HSE06+D3 run on SiH3I (Pmn2_1, #31), at 4.5 gigapascals finished: largest H–ligand distance in the first coordination shell = 1.472 Å, volumetric change = -33.31 %